A Cl atom (bonded to In; accepting an H bond from O; one of 2 alike) of intact adsorbed InCl3 on amorphous InGaZnO4 with 6.9 OH per nm² (coverage 0.86 per nm²) was studied in r2SCAN+rVV10 (remark: one small patch, and a learned potential made the glass; the surface is metastable, as it has a lower form; partly dissociated, with a bond stretched by over 18%; a bond of the surface opens), where its d_Cl-In equals 2.36 Å, its d(H···A) of the H-bond accepted from O equals 2.33 Å and its height relative to the topmost heavy atom of the surface before adsorption equals 1.2 Å.